## Rb2CdO2 (P2_1/c)
r2SCAN results
bulk modulus K: 44 GPa